Computed values

UOs$_{2}$ (No. 194) by r2SCAN => magnetic moment 0.6 Bohr magnetons per atom